Calculated properties

monoclinic Hf0.5Zr0.5O2 of space group P21/c doped with Al (6.25% of cation sites) and Ga (6.25% of cation sites), compensated by vacancies on 3.12% of O sites, fully relaxed, single Hf14Zr14Al2Ga2O62 SQS; LDA (remark: not checked against measurements); ε∞ (mean): 4.95